## rhombohedral Sb2Te3 (R-3m), sheet, 2 layers
HSEsol results
ionisation energy: 5.1 eV

## sinoite (disilicon dinitride oxide), (010) surface, 5.5 Å film
DFT (PBEsol) results
ionisation energy: 6.4 eV

## (001)-oriented KSbSe2 surface (#13), 18.8 Å film
HSE06@PBE results
remark: doubtful: the step to a band edge, which was taken from another method's bands, may not hold here
ionisation energy: 5.3 eV

## (11-20)-oriented Li2Zn2PAs surface (#160), 6.2 Å film
DFT (PBE) results
ionisation energy: 4.2 eV